Calculated properties

Calculations on GeC3 in P-4m2 with DFT-PBEsol yield a calculated minimum direct energy gap of 1.267 eV.
Calculations on orthorhombic In₂GaAlSbAs₃ in Pmm2, #25 (+1% axial strain in the [010] direction) with GW (G0W0 from PBE) yield a calculated minimum direct energy gap of 0.680 eV.